{"compound": "SiH(NMe2)3 adsorbed on bare monoclinic HfO2(-111)", "system": "molecular adsorption, coverage 0.76 nm⁻²", "method": "r2SCAN+rVV10", "substrate deformation energy E_def,sub [eV]": 0.70, "E(adsorbate in adsorbed geometry) − E(relaxed free adsorbate) [eV]": 2.61, "interaction energy between the distorted adsorbate and distorted surface [eV]": -5.35, "dispersion component of the adsorption energy from the nonlocal correlation functional [eV]": -0.91}
{"compound": "ZrCp(NMe2)3 adsorbed on hydroxylated hexagonal La2O3(0001), with 10.0 OH per nm²", "system": "molecular adsorption, coverage 0.83 nm⁻²", "method": "r2SCAN+rVV10", "remark": "one of several forms of this termination; the surface is metastable, as it has a lower form", "substrate deformation energy E_def,sub [eV]": 0.52, "E(adsorbate in adsorbed geometry) − E(relaxed free adsorbate) [eV]": 1.18, "interaction energy between the distorted adsorbate and distorted surface [eV]": -3.00, "dispersion component of the adsorption energy from the nonlocal correlation functional [eV]": -0.90}
{"compound": "H2O2 adsorption on the bare alpha-quartz SiO2(0001) slab capped by siloxane bridges", "system": "molecular adsorption, coverage 0.70 nm⁻²", "method": "r2SCAN+rVV10", "substrate deformation energy E_def,sub [eV]": 0.01, "E(adsorbate in adsorbed geometry) − E(relaxed free adsorbate) [eV]": 0.00, "interaction energy between the distorted adsorbate and distorted surface [eV]": -0.31, "dispersion component of the adsorption energy from the nonlocal correlation functional [eV]": -0.11, "ΔZPE of adsorption [eV]": 0.03, "harmonic wavenumber of the highest-frequency adsorbate mode [cm⁻¹]": 3754}
{"compound": "AlCl3 on the clean wurtzite ZnO(10-10) surface", "system": "molecular adsorption, coverage 0.75 nm⁻²", "method": "r2SCAN+rVV10", "substrate deformation energy E_def,sub [eV]": 1.99, "E(adsorbate in adsorbed geometry) − E(relaxed free adsorbate) [eV]": 2.49, "interaction energy between the distorted adsorbate and distorted surface [eV]": -8.23, "dispersion component of the adsorption energy from the nonlocal correlation functional [eV]": -0.45, "ΔZPE of adsorption [eV]": 0.04, "harmonic wavenumber of the highest-frequency adsorbate mode [cm⁻¹]": 546}
{"compound": "pyridine adsorbed on amorphous Al2O3 with 7.2 F per nm²", "system": "molecular adsorption, coverage 0.90 nm⁻²", "method": "r2SCAN+rVV10", "remark": "one small patch, and a learned potential made the glass; the surface is metastable, as it has a lower form", "substrate deformation energy E_def,sub [eV]": 0.59, "E(adsorbate in adsorbed geometry) − E(relaxed free adsorbate) [eV]": 0.04, "interaction energy between the distorted adsorbate and distorted surface [eV]": -2.70, "dispersion component of the adsorption energy from the nonlocal correlation functional [eV]": -0.25}
{"compound": "3-hexyne adsorbed on Si(100)-(2×1), with one OH and one H on each dimer, and every OH on the same side of the row", "system": "molecular adsorption, coverage 0.85 nm⁻²", "method": "r2SCAN+rVV10", "remark": "at best metastable, as a reacted form is lower in r2SCAN+rVV10", "substrate deformation energy E_def,sub [eV]": 0.22, "E(adsorbate in adsorbed geometry) − E(relaxed free adsorbate) [eV]": 0.00, "interaction energy between the distorted adsorbate and distorted surface [eV]": -0.84, "dispersion component of the adsorption energy from the nonlocal correlation functional [eV]": -0.29}
{"compound": "MoO2Cl2 adsorbed on hydroxylated β-Ga2O3(010), with 5.8 terminal OH and 5.8 bridging OH per nm²", "system": "coverage 0.73 per nm², intact", "method": "r2SCAN+rVV10", "substrate deformation energy E_def,sub [eV]": 0.80, "E(adsorbate in adsorbed geometry) − E(relaxed free adsorbate) [eV]": 1.25, "interaction energy between the distorted adsorbate and distorted surface [eV]": -3.65, "dispersion component of the adsorption energy from the nonlocal correlation functional [eV]": -0.41, "ΔZPE of adsorption [eV]": 0.02, "harmonic wavenumber of the highest-frequency adsorbate mode [cm⁻¹]": 1019}
{"compound": "NF3 precursor or reactant on a fluorinated monoclinic ZrO2(-111) surface with 18.0 fluorine atoms per nm²", "system": "molecular adsorption, coverage 0.75 nm⁻²", "method": "r2SCAN+rVV10", "remark": "the surface is metastable, as it has a lower form", "substrate deformation energy E_def,sub [eV]": 0.03, "E(adsorbate in adsorbed geometry) − E(relaxed free adsorbate) [eV]": 0.01, "interaction energy between the distorted adsorbate and distorted surface [eV]": -0.38, "dispersion component of the adsorption energy from the nonlocal correlation functional [eV]": -0.21, "ΔZPE of adsorption [eV]": 0.03, "harmonic wavenumber of the highest-frequency adsorbate mode [cm⁻¹]": 1068}
{"compound": "EtOH adsorbed on bare InP(110)", "system": "molecular adsorption, coverage 0.68 nm⁻²", "method": "r2SCAN+rVV10", "substrate deformation energy E_def,sub [eV]": 0.09, "E(adsorbate in adsorbed geometry) − E(relaxed free adsorbate) [eV]": 0.03, "interaction energy between the distorted adsorbate and distorted surface [eV]": -1.21, "dispersion component of the adsorption energy from the nonlocal correlation functional [eV]": -0.21}
{"compound": "SiH(NMe2)3 adsorbed on β-Si3N4(0001) with 6.0 F and 6.0 NH per nm²", "system": "coverage 0.67 per nm², intact", "method": "r2SCAN+rVV10", "substrate deformation energy E_def,sub [eV]": 0.01, "E(adsorbate in adsorbed geometry) − E(relaxed free adsorbate) [eV]": 0.09, "interaction energy between the distorted adsorbate and distorted surface [eV]": -0.82, "dispersion component of the adsorption energy from the nonlocal correlation functional [eV]": -0.52}
{"compound": "CHF3 adsorbed on W(110), with half a layer of O in threefold hollows (2×1)", "system": "coverage 0.88 per nm², intact", "method": "r2SCAN+rVV10", "substrate deformation energy E_def,sub [eV]": 0.00, "E(adsorbate in adsorbed geometry) − E(relaxed free adsorbate) [eV]": 0.00, "interaction energy between the distorted adsorbate and distorted surface [eV]": -0.33, "dispersion component of the adsorption energy from the nonlocal correlation functional [eV]": -0.20, "ΔZPE of adsorption [eV]": 0.01, "harmonic wavenumber of the highest-frequency adsorbate mode [cm⁻¹]": 3130}
{"compound": "N2O over fluorinated rutile TiO2(110) bearing F at 5.2 nm⁻² in terminal and 5.2 nm⁻² in bridging sites", "system": "molecular adsorption, coverage 0.87 nm⁻²", "method": "r2SCAN+rVV10", "remark": "the surface is metastable, as it has a lower form", "substrate deformation energy E_def,sub [eV]": 0.00, "E(adsorbate in adsorbed geometry) − E(relaxed free adsorbate) [eV]": 0.00, "interaction energy between the distorted adsorbate and distorted surface [eV]": -0.23, "dispersion component of the adsorption energy from the nonlocal correlation functional [eV]": -0.12, "ΔZPE of adsorption [eV]": 0.02, "harmonic wavenumber of the highest-frequency adsorbate mode [cm⁻¹]": 2349}
{"compound": "Ni(CO)4 on an initially clean (110) surface of NiAl", "system": "molecular adsorption, coverage 1.08 nm⁻²", "method": "r2SCAN+rVV10", "remark": "partly dissociated, with a bond stretched by over 18%; at best metastable, as a reacted form is lower in r2SCAN+rVV10", "substrate deformation energy E_def,sub [eV]": 0.68, "E(adsorbate in adsorbed geometry) − E(relaxed free adsorbate) [eV]": 2.33, "interaction energy between the distorted adsorbate and distorted surface [eV]": -5.06, "dispersion component of the adsorption energy from the nonlocal correlation functional [eV]": -0.57}
{"compound": "3-hexyne adsorbed on bare Cu(111)", "system": "molecular adsorption, coverage 0.67 nm⁻²", "method": "r2SCAN+rVV10", "substrate deformation energy E_def,sub [eV]": 0.17, "E(adsorbate in adsorbed geometry) − E(relaxed free adsorbate) [eV]": 3.07, "interaction energy between the distorted adsorbate and distorted surface [eV]": -5.21, "dispersion component of the adsorption energy from the nonlocal correlation functional [eV]": -0.60}
{"compound": "H2 adsorbed on Ru(0001) precovered with 1 ML H in fcc hollows", "system": "molecular adsorption, coverage 0.99 nm⁻²", "method": "r2SCAN+rVV10", "substrate deformation energy E_def,sub [eV]": 0.00, "E(adsorbate in adsorbed geometry) − E(relaxed free adsorbate) [eV]": 0.00, "interaction energy between the distorted adsorbate and distorted surface [eV]": -0.04, "dispersion component of the adsorption energy from the nonlocal correlation functional [eV]": -0.04, "ΔZPE of adsorption [eV]": 0.02, "harmonic wavenumber of the highest-frequency adsorbate mode [cm⁻¹]": 4392}
{"compound": "adsorbed O3 on bare Pt(111)", "system": "molecular adsorption, coverage 0.94 nm⁻²", "method": "r2SCAN+rVV10", "remark": "at best metastable, as a reacted form is lower in r2SCAN+rVV10", "substrate deformation energy E_def,sub [eV]": 0.11, "E(adsorbate in adsorbed geometry) − E(relaxed free adsorbate) [eV]": 0.79, "interaction energy between the distorted adsorbate and distorted surface [eV]": -3.11, "dispersion component of the adsorption energy from the nonlocal correlation functional [eV]": -0.27, "ΔZPE of adsorption [eV]": 0.03, "harmonic wavenumber of the highest-frequency adsorbate mode [cm⁻¹]": 850}
{"compound": "atomic O adsorbed on TiN(111), with a full layer of F in the places of the next N", "system": "surface coverage 1.08 /nm²", "method": "r2SCAN+rVV10", "remark": "an idealized termination; a bond of the surface opens", "substrate deformation energy E_def,sub [eV]": 2.52, "interaction energy between the distorted adsorbate and distorted surface [eV]": -8.70, "dispersion component of the adsorption energy from the nonlocal correlation functional [eV]": -0.14, "ΔZPE of adsorption [eV]": 0.08, "harmonic wavenumber of the highest-frequency adsorbate mode [cm⁻¹]": 588}